Computed values

| compound | case | method | remark | result |
|---|---|---|---|---|
| an As dangling bond (backed by two Ga and one In) near the interface of Al2O3 on In0.5Ga0.5As(110) | 1.0 Å into the In0.5Ga0.5As from interface 1, the upper (110) face of In0.5Ga0.5As against Al2O3, total charge 0, reaction: among the atoms of As• + HCl, a step that breaks As-Ga, Al-O, Al-O, Al-O, Al-Cl and O-H and forms As-Cl, Ga-O, Al-O, Al-H, O-Al, Al-O and Al-H | LC-ωPBE | one path at one site in one model; a more direct path may be much lower; may include a change elsewhere in the stack; the reactants have a lower arrangement; not checked against measurements | forward barrier 3.31 eV |
| a regular Si-Si bond near the interface of SiO2 on Si0.75Ge0.25(001) strained to Si | 1.5 Å into the Si0.75Ge0.25 from interface 1, total charge +1, reaction: Si-H-Si → Si-Si + H on a nearby anion | HSE06 hybrid DFT | one path at one site in one model; not checked against measurements | forward barrier 1.88 eV; reverse barrier 1.63 eV; reaction energy (final less initial state) 0.25 eV |
| near-interface Si dangling bond with three Si back-bonds at HfSiO<sub>4</sub>/Si(001) | 0.5 Å into the Si from interface 2, the lower (001) face of Si against HfSiO4, total charge 0, reaction: Si-H + H2O → Si-OH + H2 | r2SCAN meta-GGA | one path at one site in one model; not checked against measurements | forward barrier 1.29 eV; reverse barrier 1.74 eV; reaction energy (final less initial state) -0.45 eV |
| SiO2 on Si(001) (model 3) | Si dangling bond (backed by three Si, a model of the Pb1 centre) near the interface, 1.0 Å into the Si from interface 1, total charge 0, reaction: Si-H → H in one of that atom's back bonds | HSE06 hybrid DFT | one path at one site in one model; this method missed its lab check | forward barrier 1.94 eV; reverse barrier 0.05 eV; reaction energy (final less initial state) 1.89 eV |